First-principles data

According to band alignment in G0W0 (on r2SCAN's bands), the (100) Y₃Ge₆N₁₁ surface in P4bm (remark: the crystal distorts in a learned potential) has an ionisation energy by G0W0 at the most stable face of 5.57 eV and an electron affinity by G0W0 of 1.27 eV. According to band alignment in G0W0 (on r2SCAN's bands), the (100) cubic double perovskite Ba₂YBiO₆ surface has an ionisation energy by G0W0 at the most stable face of 6.11 eV and an electron affinity by G0W0 at the most stable face of 1.69 eV. According to band alignment in G0W0 (on r2SCAN's bands), the (010) surface of KH2PO4 in P-1 has an ionisation energy by G0W0 at the most stable face of 9.36 eV and an electron affinity by G0W0 at the most stable face of 0.26 eV. According to band alignment in G0W0 (on r2SCAN's bands), the (101̄2) Y₂ScN₃ surface in P3̄m1 has an ionisation energy by G0W0 at the most stable face of 4.11 eV and an electron affinity by G0W0 at the most stable face of 3.05 eV. According to band alignment in G0W0 (on r2SCAN's bands), the (100) K₃AsSe₃ surface in P2₁3 (remark: about 0.7 eV more on a face of like energy) has an ionisation energy by G0W0 at the most stable face of 5.40 eV and an electron affinity by G0W0 of 1.44 eV. According to band alignment in G0W0 (on r2SCAN's bands), the (001) NaAl(SO₄)₂ surface in C2/m has an ionisation energy by G0W0 at the most stable face of 8.38 eV and an electron affinity by G0W0 of -1.50 eV. At the band alignment in G0W0 (on r2SCAN's bands) level, the (110) LaP₃O₉ surface in C222₁ shows an ionisation energy by G0W0 at the most stable face of 8.88 eV and an electron affinity by G0W0 at the most stable face of -0.25 eV. According to band alignment in G0W0 (on r2SCAN's bands), the (001) surface of Pb3Tb14Se24 in C2 (remark: 4f levels left out) has an ionisation energy by G0W0 at the most stable face of 6.24 eV and an electron affinity by G0W0 of 3.38 eV. According to band alignment in G0W0 (on r2SCAN's bands), the (010) Ga₂AlAsTe₃ surface in Cm (remark: a learned potential puts a cut that couldn't be used 0.11 J/m² lower) has an ionisation energy by G0W0 at the most stable face of 6.08 eV and an electron affinity by G0W0 at the most stable face of 4.56 eV. At the band alignment in G0W0 (on r2SCAN's bands) level, the (110) surface of MgCdZn2Se4 in I-42m (remark: from the mean of two faces 0.3 eV apart) shows an ionisation energy by G0W0 at the most stable face of 7.09 eV and an electron affinity by G0W0 of 4.27 eV. At the band alignment in G0W0 (on r2SCAN's bands) level, the (010) surface of SrZrO3 in Pnma (remark: from the mean of two faces 1.6 eV apart; about 1.6 eV more on a face of like energy) shows an ionisation energy by G0W0 at the most stable face of 6.37 eV and an electron affinity by G0W0 of 0.43 eV. At the band alignment in G0W0 (on r2SCAN's bands) level, the (110) surface of Na2HgO2 in I4/mmm shows an ionisation energy by G0W0 at the most stable face of 6.17 eV and an electron affinity by G0W0 of 2.74 eV. At the band alignment in G0W0 (on r2SCAN's bands) level, the (001) Ra₂WO₅ surface in Pnma shows an ionisation energy by G0W0 at the most stable face of 4.88 eV and an electron affinity by G0W0 at the most stable face of 0.26 eV. At the band alignment in G0W0 (on r2SCAN's bands) level, the (010) BaBe(AsO₄)F surface in Cc shows an ionisation energy by G0W0 at the most stable face of 9.60 eV and an electron affinity by G0W0 at the most stable face of 1.54 eV. At the band alignment in G0W0 (on r2SCAN's bands) level, the (010) Na₂Y₂B₂TeO₁₀ surface in P2₁/c shows an ionisation energy by G0W0 at the most stable face of 7.46 eV and an electron affinity by G0W0 of 1.23 eV. At the band alignment in G0W0 (on r2SCAN's bands) level, the (101̄4) Ba₄Ta₂O₉ surface in P6₃/m shows an ionisation energy by G0W0 at the most stable face of 6.87 eV and an electron affinity by G0W0 at the most stable face of 0.67 eV.